Calculated properties

crystal	space group	case	theory	H-H bond distance at the defect site [Å]
2H-WS2	P63/mmc	interstitial H next to interstitial H, 2H polytype, at the measured lattice, charge 0, C2h symmetry	HSE06	0.750